Calculated properties

H-Ge(111) surface with each top Ge atom singly terminated, etch step (*Ge)3GeCl + Cl2(g) → (*Ge)2GeCl2 + *GeCl (Cl2 breaking the Ge-Ge back bond), cell area 1.25 nm² by transition-state theory on r2SCAN+rVV10 (remark: this method missed its lab check on barriers; a lower path may exist) => log₁₀[r(1 Torr, 25 °C)/s⁻¹] for reaction from the gas phase (r per free site) -6.7, log₁₀[r(1 Torr, 250 °C)/s⁻¹] for reaction from the gas phase (r per free site) -2.7, log₁₀[r(1 Torr, 600 °C)/s⁻¹] for reaction from the gas phase (r per free site) -0.4, common logarithm of the rate coefficient in s⁻¹ for crossing the barrier from the adsorbed state at 25 °C -0.7, common logarithm of the rate coefficient in s⁻¹ for crossing the barrier from the adsorbed state at 250 °C 4.9, common logarithm of the rate coefficient in s⁻¹ for crossing the barrier from the adsorbed state at 600 °C 7.8